DFT results

formula & space group & theory & remark & formation energy [eV per atom] \\
\hline
Hf2Ni2AlSb & I-42d & SCAN & doubtful: it includes the strain energy of another functional's geometry & -0.76 \\